Hf2TiN3 (C2/c) by PET-OMAD-S (machine-learned potential) -> volume 10.7 Å^3/atom
Ta3NbN4O4 (Cm), +3% biaxial strain in (001), no Poisson relaxation by DFT (PBEsol) (remark: doubtful) -> m_h* (harmonic average over directions) 2.083 m₀